Simulation summary

## CuC2NH2Br, two-dimensional crystal
DFT (PBEsol) results
computed maximum bandgap in the neighbourhood of the Fermi energy: 0.713 eV
computed electronic gap between occupied and empty levels: 0.713 eV

## ZrBi2CaO6 [R3], neutral Bi monovacancy (site 1 of 2), 30-atom cell, from the pure elements
DFT (r2SCAN) results
energy of formation: 5.01 eV

## HfCu2S3 [P2_1/m], (010) slab, 3.6 Å film
r2SCAN+D3(BJ) results
specific surface energy: 0.55 J m⁻²

## Mg2Si [Fm-3m], neutral Mg-on-Si antisite, 48-atom cell
DFT (r2SCAN) results
mean outward relaxation of the nearest neighbours around the defect: 0.091 angstrom
maximum displacement of a host atom from its unrelaxed position: 0.091 angstrom

## MnMg3O4 [I4/mmm], (100) slab, 8.5 Å film
DFT (r2SCAN) results
remark: not the ground state
valence band maximum below the vacuum level: 2.40 eV

## Tl2Se3 [C2/c], (010) surface, 9.4 Å film
DFT (r2SCAN) results
EA: 3.87 eV

## silver(I) carbonate [P-6], Si replacing C (site 1 of 3), 1 in 6
SevenNet-l3i5 (machine-learned potential) results
substitutional energy: -1.88 eV

## ordered Ba1.5Sr1.5TaN3 [Pm]
hybrid DFT (HSE06) results
volumetric mass density: 5.949 g cm⁻³
avg. NN distance rNN: 2.254 angstrom
length of lattice vector a: 7.283 angstrom
lattice parameter b: 5.650 angstrom
unit-cell edge length c: 7.684 angstrom
lattice parameter β (conventional cell): 98.39 deg